DFT results

| formula | symmetry | functional | remark | heat of formation [eV atom⁻¹] |
|---|---|---|---|---|
| Al8BaSr | No. 65 | DFT-r2SCAN | doubtful: it includes the strain energy of another functional's geometry | -0.27 |
| Ge2Sc2Se5 | No. 164 | DFT (LDA) | doubtful: it includes the strain energy of another functional's geometry | -1.01 |
| GaIn3SSe3 | No. 156 | r²SCAN+rVV10 | - | -0.67 |
| C3Ge3Si5Ta | No. 156 | rev-vdW-DF2 | - | 0.16 |